According to PET-OMat-S (machine-learned potential), BaAl2Sn2 (I4/mmm, #139) has an enthalpy of formation of -0.30 eV per atom.